DFT results

1. NdMg (space group Pm-3m): PBEsol Allen–Dynes logarithmic average frequency 10.5 meV, clean-limit London penetration depth 67 nm, intrinsic coherence length ξ$_{0}$ 788 nm, twice the first moment of the Eliashberg function α²F(ω) 91 meV²
2. SmBi$_{2}$O$_{4}$I (space group P4/mmm): PBE mass per unit volume 8.11 g/cm3, energy above the lowest-energy combination of other phases -61 meV atom⁻¹